Simulation summary

When the rubidium erbium telluride RbErTe2 (space group R-3m, No. 166) is calculated with HSE (remark: doubtful), the calculated band gap is 2.0 eV. When the calcium lead selenide CaPbSe2 (space group R-3m, No. 166) is calculated with GGA-PBEsol (remark: doubtful), the average high-frequency dielectric constant is 8.972 and the directionally averaged long-wavelength refractive index is 2.995. When As2Ga3InN2 (space group Pm, No. 6) is calculated with r2SCAN+D4, the formation energy per atom is -0.2 eV atom⁻¹. When Cd5OTe4 (space group I-4m2, No. 119) is calculated with GGA-PBEsol, the average electron effective mass is 0.04 m_0. When AsHgLaO (space group P4/nmm, No. 129) is calculated with HSE, the ρ is 8.600 g/cm³, the average nearest-neighbor distance ⟨dNN⟩ is 2.600 Å, the unit-cell parameter a is 4.243 Å, the lattice parameter c is 9.233 Å and the mean Hg-site bond distance (CN = 8) is 2.895 Å. We ran r²SCAN on Ru3ZnAl4 (space group Pmmm) and found that its e-ph coupling constant is 0.268 and its electronic MFP λe (T = 300 K) is 15.20 nm. When CaHfN2 (space group P4/nmm) is calculated with GGA-PBEsol (remark: without LO-TO splitting), the top zone-centre optical mode is 752 cm-1. We ran WC on MgTaCo2 intermetallic (space group P4/mmm, No. 123) and found that its density of states N(E) averaged over approximately EF ± 0.2 eV is 0.647 states/eV per atom, its Fermi velocity averaged over the Fermi surface is 3.005 10⁵ m/s, its spin polarization near EF is 31.82 % and its maximum site-projected spin moment is 0.566 Bohr magnetons. When the magnesium zirconium oxide MgZrO3 (space group R32, No. 155) is calculated with PBEsol+U, the volume is 12 Å³ per atom. We ran optB88-vdW on Ta3Rh5 intermetallic (space group Cmmm, No. 65) (-1.6% biaxial strain in the (001) plane) and found that its density of states N(E) averaged over approximately EF ± 0.2 eV is 0.810 states/eV per atom. We ran GGA-PBEsol on SrSiSn3 (space group Fmm2) (on the lattice of SrAlSn3) and found that its calculated band gap is 0.0 eV. When Ga5P3Sb2 (space group R3m) is calculated with GGA-PBEsol (remark: without LO-TO splitting), the top zone-centre optical mode is 354 cm-1. When AuAg2Zn intermetallic (space group I4/mmm, No. 139) is calculated with PET-OMAD-S (machine-learned potential), the elastic stiffness c44 is 36.93 GPa and the Poisson's ratio νH in the Hill approximation is 0.412. We ran PBEsol+D3 on Au2CuAgIn8 intermetallic (space group I4/mmm, No. 139) and found that its calculated band gap is 0.0 eV. When Au2CdSiTe4 (space group I-4) (on the lattice of Au2ZnSiTe4) is calculated with r²SCAN (remark: without LO-TO splitting), the top zone-centre optical mode is 341 cm-1. We ran AM05 on TiWCu intermetallic (space group P4/nmm, No. 129) and found that its density of states N(E) averaged over approximately EF ± 0.2 eV is 0.519 states/eV per atom.